Within r2SCAN, a Ga atom (bonded to 5 O; 3.02 Å from the defect) at an O vacancy holding two H (charge 0; as two H on metals; the missing O was bonded to 3 Ga; nearest metals Ga at 1.6 Å, Ga at 2.0 Å, Ga at 2.1 Å, Ga at 3.0 Å and Ga at 3.6 Å) in amorphous Ga2O3 (remark: such values missed their lab check; a learned potential made the glass) is found to have a C_Q(⁷¹Ga) of 20.9 MHz and a quadrupole asymmetry parameter η of 0.33.

A Ga atom (bonded to 4 O; to 5 O without the defect; 2.58 Å from the defect) at an O vacancy holding one H (charge +1; as H on metal; the missing O was bonded to 1 In and 2 Ga; nearest metals Ga at 2.1 Å, In at 2.5 Å, Ga at 2.6 Å, Ga at 3.2 Å and Ga at 3.4 Å) in amorphous 1:4:1 indium-gallium-zinc oxide was studied in LAK on r2SCAN geometries (remark: such values missed their lab check; a learned potential made the glass), where its C_Q(⁷¹Ga) equals 14.6 MHz.

A Ga atom (bonded to 4 O; 3.64 Å from the defect) at an O vacancy (charge +2; the missing O was bonded to 2 In, 1 Ga and 1 Zn; nearest metals Ga at 2.0 Å, In at 2.1 Å, Zn at 2.2 Å, In at 2.2 Å and In at 3.4 Å) in amorphous 3:2:1 indium-gallium-zinc oxide was studied in HSE06 on r2SCAN geometries (remark: such values missed their lab check; a learned potential made the glass), where its C_Q(⁷¹Ga) equals 14.4 MHz.

A Ga atom (neighbours O at 1.84, 1.86 and 1.89 Å; H at 1.58 Å; nearest metal Ga at 2.77 Å; 1.58 Å from the defect) at an O vacancy with one H 2.4 Å away (charge -1; as H on metal; the missing O was bonded to 2 Ga and 1 Zn; the metals nearest to the vacant site are Ga at 1.5 Å, Zn at 1.7 Å, Ga at 2.1 Å, Ga at 2.6 Å and Ga at 2.9 Å) in non-crystalline Ga-Zn oxide of metal composition Ga:Zn = 5:1 was studied in HSE06 on r2SCAN geometries (remark: such values missed their lab check; a learned potential made the glass; metals trap two of the electrons), where its C_Q(⁷¹Ga) equals 13.5 MHz and its quadrupole asymmetry parameter η equals 0.41.

A Ga atom (bonded to 4 O; 3.42 Å from the defect) at an O vacancy (charge 0; the missing O was bonded to 2 Ga and 1 Zn; nearest metals Ga at 1.6 Å, Ga at 1.7 Å, Zn at 2.7 Å, Ga at 3.4 Å and Zn at 3.5 Å) in amorphous In-Ga-Zn oxide (In:Ga:Zn = 2:3:1) was studied in HSE06 on r2SCAN geometries (remark: such values missed their lab check; a learned potential made the glass), where its C_Q(⁷¹Ga) equals 10.3 MHz.

A Ga atom (bonded to 4 O at 1.81 to 1.88 Å) (the higher in coupling of 2 such) in non-crystalline Ga-Zn oxide of metal composition Ga:Zn = 1:1 (quenched structure 7, no defects) was studied in LAK on r2SCAN geometries (remark: such values missed their lab check; a learned potential made the glass), where its C_Q(⁷¹Ga) equals 16.4 MHz.

A Ga atom (bonded to 4 O; 2.99 Å from the defect) at an O vacancy with two H 3.9 and 4.1 Å away (charge 0; as two H on metals; the missing O was bonded to 3 Ga; the metals nearest to the vacant site are Ga at 2.1 Å, Ga at 2.1 Å, Ga at 2.8 Å, Ga at 2.9 Å and Ga at 2.9 Å) in non-crystalline In-Ga oxide of metal composition In:Ga = 1:5 was studied in HSE06 on r2SCAN geometries (remark: such values missed their lab check; a learned potential made the glass; includes a lasting rearrangement of the glass), where its C_Q(⁷¹Ga) equals 22.3 MHz.

A Ga atom (bonded to 4 O; 3.20 Å from the defect) at an O vacancy holding two H (charge 0; as two H on metals; the missing O was bonded to 2 Ga and 2 Zn; nearest metals Zn at 1.7 Å, Ga at 2.0 Å, Ga at 2.2 Å, Zn at 2.4 Å and Zn at 3.5 Å) in non-crystalline Ga-Zn oxide of metal composition Ga:Zn = 2:1 was studied in HSE06 on r2SCAN geometries (remark: such values missed their lab check; a learned potential made the glass), where its C_Q(⁷¹Ga) equals 16.7 MHz.

A Ga atom (bonded to 4 O; 3.29 Å from the defect) at an O vacancy (charge 0; the missing O was bonded to 2 In and 2 Ga; nearest metals In at 1.8 Å, Ga at 2.1 Å, Ga at 2.1 Å, In at 2.6 Å and Ga at 3.3 Å) in amorphous In-Ga oxide (In:Ga = 1:2) was studied in LAK on r2SCAN geometries (remark: such values missed their lab check; a learned potential made the glass), where its C_Q(⁷¹Ga) equals 13.2 MHz.

A Ga atom (bonded to 4 O at 1.80 to 1.91 Å) in non-crystalline In-Ga oxide of metal composition In:Ga = 1:1 (quenched structure 8, no defects) was studied in LAK on r2SCAN geometries (remark: such values missed their lab check; a learned potential made the glass; the sign means little, as η is near 1), where its C_Q(⁷¹Ga) equals -16.2 MHz.

A Ga atom (bonded to 4 O; 2.93 Å from the defect) at interstitial H (charge -1; as H on metal; nearest metals Zn at 1.6 Å, Zn at 2.0 Å, Zn at 2.4 Å, Ga at 2.5 Å and Ga at 2.9 Å) in non-crystalline Ga-Zn oxide of metal composition Ga:Zn = 1:2 was studied in r2SCAN (remark: such values missed their lab check; a learned potential made the glass; usually not the lowest form at this charge; includes a lasting rearrangement of the glass), where its C_Q(⁷¹Ga) equals 15.2 MHz and its quadrupole asymmetry parameter η equals 0.78.

A Ga atom (with a share of the trapped electrons; neighbours O at 1.86, 1.93 and 1.93 Å; nearest metal Ga at 2.55 Å; 1.32 Å from the defect) at an O vacancy (charge 0; the missing O was bonded to 2 Ga and 1 Zn; nearest metals Ga at 1.3 Å, Ga at 1.5 Å, Zn at 3.1 Å, Ga at 3.9 Å and In at 3.9 Å) in underdense amorphous InGaZnO4 of density 5.24 g/cm³ was studied in r2SCAN (remark: such values missed their lab check; a learned potential made the glass), where its C_Q(⁷¹Ga) equals -14.1 MHz and its quadrupole asymmetry parameter η equals 0.59.

Within HSE06 on r2SCAN geometries, a Ga atom (bonded to 5 O; 3.49 Å from the defect) at interstitial H (charge +1; as a hydroxyl; nearest metals Zn at 2.4 Å, Ga at 2.5 Å, In at 2.7 Å, Zn at 2.8 Å and Zn at 2.9 Å) in amorphous 1:2:1 indium-gallium-zinc oxide (remark: such values missed their lab check; a learned potential made the glass; the sign means little, as η is near 1) is found to have a C_Q(⁷¹Ga) of -14.3 MHz.